DFT results

Calculations on the reaction Si2H6(g) + H* → SiH3* + SiH4(g) (exchange with a surface group; the two bonds swap partners) at a surface Ge atom next to Ge on hydrogen-passivated silicon (001) surface with 2×1 periodicity (in-plane supercell area 2.36 nm²) with ωB97M-V//r²SCAN+rVV10 with a CCSD(T) cluster correction (remark: not checked against measurements) yield a barrier height referenced to the adsorbed state of 2.55 eV, a ΔE_TS with reactants at infinite separation as reference of 2.08 eV, an activation energy of the reverse reaction starting from the adsorbed products of 2.85 eV and an overall energy barrier including desorption (largest rise from any state to a later one) of 2.55 eV. With r²SCAN with spin–orbit coupling + Boltzmann transport with a constant mean free path, we obtain for Pt3Ge2 in No. 63 (relaxed using the r2SCAN functional, a the shortest axis and b the longest) (remark: not checked against measurements) a transverse orbital magnetoresistance ratio averaged over three axes for field times mean free path of 100 T nm of 1.5 %, a transverse orbital magnetoresistance ratio averaged over three axes for field times mean free path of 1000 T nm of 45 %, an ordinary (orbital) longitudinal magnetoresistance averaged over three axes at a field–mean-free-path product of 100 T nm of 0.83 % and an ordinary (orbital) longitudinal magnetoresistance averaged over three axes at a field–mean-free-path product of 1000 T nm of 21 %. With HSE06 (partly with r²SCAN force constants) + T-matrix and Boltzmann transport, we obtain for a Be_C center in β-SiC (neutral defect with 2 unpaired electrons, concentration 1 × 10²⁰ cm⁻³) (remark: the same calculation in r2SCAN missed its lab check; leaves out scattering by the defect's spin or reorientation; from a small supercell, whose images affect the defect strongly) a mean phonon scattering rate at 2 THz due solely to defect-induced IFC changes of 1.5 ns⁻¹, a mean phonon scattering rate at 3 THz due solely to defect-induced IFC changes of 13 ns⁻¹, a mean phonon scattering rate at 4 THz due solely to defect-induced IFC changes of 120 ns⁻¹, a mean phonon scattering rate at 6 THz due solely to defect-induced IFC changes of 290 ns⁻¹, a mean phonon scattering rate at 8 THz due solely to defect-induced IFC changes of 210 ns⁻¹ and a mean phonon scattering rate at 12 THz due solely to defect-induced IFC changes of 130 ns⁻¹. With PBE0-D3(BJ)//ωB97X-D3(BJ), we obtain for gaseous Ir(MeCp)(C4H6) (name: (butadiene)(methylcyclopentadienyl)iridium) (remark: not checked against measurements) an IE_v of 7.13 eV and an AIE of 6.68 eV. Calculations on a Ga atom (bonded to 4 O at 1.82 to 1.91 Å) in a-Ga-Zn-O (cation ratio Ga:Zn = 1:5) (quenched structure 2, no defects) with r²SCAN with semicore states (remark: such values missed their lab check; a learned potential made the glass) yield a ⁷¹Ga QCC (C_Q) of 15.2 MHz. With r²SCAN, we obtain for an O atom (bonded to 2 In and 1 Ga; 3.41 Å from the defect) at an O vacancy holding one H (charge -1; as H on metal; the missing O was bonded to 1 In and 2 Ga; nearest metals In at 1.5 Å, Ga at 1.7 Å, Ga at 2.7 Å, Ga at 3.5 Å and In at 3.7 Å) in a-In-Ga-O (cation ratio In:Ga = 1:1) (remark: such values missed their lab check; a learned potential made the glass; metals trap two of the electrons, and in HSE06 such forms are almost never as stable as charge +1) a C_Q(¹⁷O) of 5.42 MHz and a quadrupolar asymmetry of 0.43. Calculations on the surface reaction NH2(ads) + O(ads) → NH(ads) + OH(ads) on Ru(10-15) with rev-vdW-DF2 (remark: this method missed its lab check) yield an activation barrier from reactants adsorbed at infinite separation of 1.49 eV. Calculations on W migration by the vacancy mechanism in MoN in Pnma (on Mo's site, paired with a vacancy of Mo, axes b < c < a) with PBEsol on r²SCAN geometries (remark: the same calculation in r2SCAN missed its lab check; the perfect host can distort, which makes this less sure) yield an extrinsic diffusion activation energy (fixed vacancy concentration) of 2.98 eV. With r²SCAN, we obtain for a Zn atom (bonded to 5 O at 1.92 to 2.19 Å) in amorphous oxide with a metal composition of In:Ga:Zn = 2:1:3 (quenched structure 1, no defects) (remark: such values missed their lab check; a learned potential made the glass) a ⁶⁷Zn quadrupolar coupling constant C_Q of -27.5 MHz and a quadrupolar asymmetry of 0.44. Calculations on interstitial hydrogen in amorphous indium gallium oxide (In:Ga = 1:5) (charge -1, H bonded to an O whose In neighbours lie at 2.13 and 2.23 Å, next O at 1.99 Å from the H) with r²SCAN (remark: a learned potential made the glass; this method's wavenumbers just missed their lab check) yield a harmonic vibrational frequency of the O-H stretch of 3563 1/cm, a R_O-H of 0.974 angstrom and a Bader charge of the hydrogen atom of 0.60 e. With CCSD(T)//ωB97X-D3(BJ), we obtain for the gas-phase dissociative ionization e⁻ + CH3CF=CH2 → CH2=CF + CH3⁺ + 2 e⁻ (parent molecule: 2-fluoropropene) a thermodynamic energy threshold E_thr at 0 K of 14.32 eV. Calculations on an In atom (bonded to 6 O; 3.23 Å from the defect) at interstitial H (charge -1; as H on metal; nearest metals In at 1.8 Å, In at 2.1 Å, Zn at 2.3 Å, In at 3.2 Å and In at 3.3 Å) in amorphous oxide with a metal composition of In:Ga:Zn = 5:1:3 with LAK on r²SCAN geometries (remark: such values missed their lab check, which had only other elements; a learned potential made the glass; usually not the lowest form at this charge; includes a lasting rearrangement of the glass) yield a ¹¹⁵In quadrupole coupling C_Q (eQV_zz/h) of 107 MHz.